TASK gives RbRhTe2 in P-3m1 a directional harmonic mean hole mass ⟨1/mh*⟩⁻¹ of 0.990 m_0.